DFT results

transition-state theory on rev-vdW-DF2//r2SCAN+rVV10 predicts that the reaction O-H* + Mo(PhEt)2 → O-Mo(PhEt)(PhEt·H)* (Mo(PhEt)2 = bis(ethylbenzene)molybdenum) at a full inhibitor layer of bis(dimethylamino)dimethylsilane (bound by SiMe2(NMe2)2 + H* → SiC4H12N* + C2H7N; 2.1 per nm²), less one molecule per cell, on amorphous SiO2 with 4.1 OH per nm² (1.45 nm² cell, gas at 10 Pa) (remark: not checked against measurements; a lower path may exist; a spectator ligand has slipped on or left its metal; an unconfirmed saddle; one patch of a glass that a learned potential made; the reference layer relaxed to a lower form; the slab has a lower form; with estimated vibrations) has a log10 of the net rate per site in s⁻¹ at 150 °C, for this reaction in the absence of competing ones of -23.9, a log10 of the net rate per site in s⁻¹ at 250 °C, for this reaction in the absence of competing ones of -19.7 and a log10 of the net rate per site in s⁻¹ at 350 °C, for this reaction in the absence of competing ones of -17.1.